DFT results

[LAK on r²SCAN geometries] amorphous 4:2:3 indium-gallium-zinc oxide, O atom (bonded to 3 In and 1 Zn; 3.41 Å from the defect) at an O vacancy (charge +2; the missing O was bonded to 2 In, 1 Ga and 1 Zn; nearest metals Zn at 2.0 Å, In at 2.3 Å, In at 2.4 Å, Ga at 2.5 Å and Ga at 2.7 Å) (remark: such values missed their lab check; a learned potential made the glass): C_Q(¹⁷O) = 3.69 MHz